Compound	Space group	Case	Functional	Remark	Result
HfSe2	P63/mmc	-	rVV10	doubtful	density of electronic states g(E) within roughly 0.2 eV on either side of the Fermi level 0.128 states/eV per atom
tetragonal Ru2PtAgAl	No. 107	+1.5% uniaxial strain parallel to [110]	PBEsol	doubtful	total energy per atom referenced to zero strain 1.690 meV per atom